Simulation summary

Calculations on La₃Cu₃BiSb₃ in R3c, No. 161 (temperature: 900, carriers: holes, doping: 19) with r2SCAN yield an AMSET hole mobility along the second-best axis at 900 K of 29 cm²/Vs, a Fröhlich scattering fraction for holes in the impurity-free crystal at 900 K of 94 %, an inverse hole lifetime due to polar phonons in the impurity-free crystal at 900 K of 47.6 per ps, a hole mobility at p = 10¹⁹ cm⁻³ and 900 K (AMSET) of 30 cm²/Vs, an electrical conductivity σ computed with AMSET for 10¹⁹ cm⁻³ hole doping at 900 K of 350 S/cm and an AMSET best-axis power factor S²σ at optimal hole doping at 900 K of 62.5 μW/(cm K²).

Calculations on CsGaP2 in P21 (temperature: 900, carriers: holes, doping: 19) with r2SCAN yield an AMSET hole mobility along the second-best axis at 900 K of 2 cm²/Vs, a Fröhlich scattering fraction for holes in the impurity-free crystal at 900 K of 86 %, an inverse hole lifetime due to polar phonons in the impurity-free crystal at 900 K of 503.0 per ps, a hole mobility at p = 10¹⁹ cm⁻³ and 900 K (AMSET) of 1 cm²/Vs, an electrical conductivity σ computed with AMSET for 10¹⁹ cm⁻³ hole doping at 900 K of 2 S/cm and an AMSET best-axis power factor S²σ at optimal hole doping at 900 K of 16.6 μW/(cm K²).